Calculated properties

Within DFT (r2SCAN), Ga2NTi2 in P-3m1 is found to have an E_f of -1.0 eV/atom.
Within r²SCAN+rVV10, Au2Ir2Te5 in P-3m1 (spin-paired calculation) is found to have an E_f of -0.1 eV/atom.
Cu5V2O10 in P-3m1 was studied in r²SCAN+U, where its modulus of rigidity equals 16 GPa and its elastic modulus (E) equals 45 GPa.
BMoW in P4/mbm was studied in DFT (r2SCAN), where its E_f equals -0.3 eV/atom.
Within DFT (r2SCAN), MoO4Sn in C2/c is found to have a magnetization M of 0.0 μB per atom.
Within DFT (r2SCAN), CrO6SrTi in P-1 (spin-paired calculation) is found to have an E_f of -2.8 eV/atom.
Within DFT-PBEsol, C4MnW3 in P-6m2 is found to have a V/N of 10 Å³/atom.
Cd2N3Ti4 in R-3m was studied in DFT (r2SCAN), where its E_f equals -1.4 eV/atom.
CsCuFe2SSe3 in Imm2 was studied in DFT (r2SCAN), where its bulk elastic modulus equals 48 GPa.
Within r²SCAN+rVV10, InO3Sb in Pna21 is found to have an E_f of -1.6 eV/atom.
NaNbO6Rh2 in P1 was studied in DFT (r2SCAN), where its magnetization M equals 0.0 μB per atom.
Within DFT (r2SCAN), CuO2Ru in P21/m is found to have a V/N of 11 Å³/atom.
Within DFT (r2SCAN), AsLa5Ni2 in C2/m (spin-paired calculation) is found to have an E_f of -0.6 eV/atom.
Within DFT (r2SCAN), the (201) surface of VCrMn4Co6B6 in Pmm2 is found to have a surface formation energy of 2.9 J m⁻².
Within DFT (r2SCAN), Cu2NbO3 in Pca21 is found to have an E_f of -1.8 eV/atom.
Within DFT (r2SCAN), B2Mg2Ni in P4/mbm is found to have a calculated density of 3.83 g cm⁻³, a ΔE vs. competing phases of 229 meV atom⁻¹, an atomization energy per atom of 4.09 eV/atom and a N(EF) of 0.29 per eV per atom.
F6FeLa in P21/m was studied in r²SCAN+U, where its calculated E_gap equals 3.8 eV.
Within DFT (r2SCAN), Al5LaNi2 in Immm is found to have a V/N of 17 Å³/atom.
BaCsF22H6NSi2 in P1 was studied in DFT (r2SCAN), where its calculated density equals 2.78 g cm⁻³, its ΔE vs. competing phases equals 15 meV atom⁻¹ and its atomization energy per atom equals 3.85 eV/atom.
Au2O3Se3S in P1 was studied in r²SCAN+rVV10, where its E_f equals -0.6 eV/atom.
Rb2SrCdI6 in I4/m was studied in r²SCAN+rVV10, where its E_f equals -1.4 eV/atom.
Ni2Pd3Cu2Au in P-4m2 (double counting: fixed, bands: r2scan, kelvin: 600) was studied in r²SCAN+DMFT at 600 K with a fixed double counting, where its relative DMFT spectral weight of the magnetic ions at the poorer gap edge (taken as 0 for no gap or a gap set by a wide band) equals 0.00 %.
Within DFT (r2SCAN), InS5TaTl2 in I4/m is found to have an E_f of -0.8 eV/atom.
Within hybrid DFT (HSE06), CsICl2 in R-3m is found to have a calculated E_gap of 3.3 eV.